Simulation summary

In$_{2}$N$_{3}$Y (No. 15) | LDA (remark: doubtful: it includes the strain energy of another functional's geometry) | E$_{form}$ -0.91 eV/atom